Computed values

Task: estimate the DFT-r2SCAN result for the (11-20) surface of NiAs-type PtBi (space group P63/mmc, hexagonal).
Answer: work function 4.4 eV

Q: What does DFT-r2SCAN give for the (221) surface of PrNi4Ru (space group Cmmm, orthorhombic)?
A: The work function is 3.8 eV.

Q: What does DFT-r2SCAN give for the (10-12) surface of HfN (space group P63/mmc, hexagonal)?
A: The work function is 3.6 eV.
Experimentally, HfN (Fm-3m) has a work function of 3.7 eV.

Q: What does r2SCAN+rVV10 give for the (100) surface of Sc3RuBr4 (space group I41/a, tetragonal)?
A: The work function is 4.9 eV.

Task: estimate the DFT-PBEsol result for the (110) surface of Pt2GaO6 (space group P42/mnm, tetragonal).
Answer: work function 6.8 eV

Task: estimate the DFT-r2SCAN result for the (11-20) surface of V2Re (space group P-3m1, trigonal).
Answer: work function 4.8 eV

Q: What does DFT-r2SCAN give for the (041) surface of CrB-type TaB?
A: The work function is 4.7 eV.
In the lab, TaB (Cmcm) shows a work function of 2.9 eV.

Task: estimate the DFT-r2SCAN result for the (100) surface of bcc Cr.
Answer: work function 3.7 eV
Experimentally, it has a work function of 4.46 eV (single crystal, (100) face).